Calculated properties

formula; case; theory; lattice constant a [Å]; density [g/cm^3]; ⟨dNN⟩ [Å]; shortest Mg nearest-neighbour distance [Å]; longest Mg bond length in the first coordination shell [Å]; change in cell volume [%]; experimental value
cubic magnesium stannide; under 1 GPa; PBEsol; 6.693; 3.707; 2.898; 2.898; 2.898; -2.163; "Mg2Sn (Fm-3m) at ambient pressure: density = 3.59 g/cm³ (300 K, X-ray); Mg2Sn (antifluorite, Fm-3m) at ambient pressure: a = 6.75 Å"